Simulation summary

When the reaction O-H* + Ru(acac)3 → O-Ru(acac)2* + Hacac (Ru(acac)3 = tris(acetylacetonato)ruthenium) at a full inhibitor layer of acetic acid (bound by AcOH + OH* → C2H3O2* + H2O; 3.4 per nm²), less one molecule per cell, on a-SiO$_2$ with a surface OH coverage of 4.1 per nm² (1.45 nm² slab cell, gas phase at 10 Pa) is calculated with transition-state theory on rev-vdW-DF2//r2SCAN+rVV10 (remark: not checked against measurements; crowded by its periodic images; from a constrained structure, not a true saddle; one patch of a glass that a learned potential made; the slab has a lower form; the top may be a constrained point on the way into the layer; with estimated vibrations), the log10 of the site-normalized net reaction rate in s⁻¹ at 150 °C, with competing channels neglected is -15.4, the log10 of the site-normalized net reaction rate in s⁻¹ at 250 °C, with competing channels neglected is -13.4 and the log10 of the site-normalized net reaction rate in s⁻¹ at 350 °C, with competing channels neglected is -12.0. We ran transition-state theory on optB88-vdW//r2SCAN+rVV10 on the reaction O-[C3H9Si]* + HfCl4 → O-HfCl3* + [C3H9Si]Cl at a full inhibitor layer of (dimethylamino)trimethylsilane (bound by SiMe3(NMe2) + H* → SiC3H9* + C2H7N; 2.0 per nm²) on β-Si3N4(0001) with 6.0 OH and 6.0 NH per nm² (1.50 nm² cell, gas at 10 Pa) (remark: not checked against measurements; the slab has a lower form; with estimated vibrations) and found that its log10 of the site-normalized net reaction rate in s⁻¹ at 150 °C, with competing channels neglected is -19.4, its log10 of the site-normalized net reaction rate in s⁻¹ at 250 °C, with competing channels neglected is -15.9 and its log10 of the site-normalized net reaction rate in s⁻¹ at 350 °C, with competing channels neglected is -13.5.